First-principles data

- In3AlP2Sb2 (#38): r2SCAN average volume per atom 28.7 Å^3/atom
- Mg3Cu3As4 (#215): PET-OMat-S (machine-learned potential) bulk elastic modulus 64 GPa
- CdIn2O4 (R3m): HSE06 bulk elastic modulus 148 GPa
- BaCuPO4 (#82): LAK (remark: doubtful: it includes the strain energy of another functional's geometry) ΔEf -2.41 eV atom⁻¹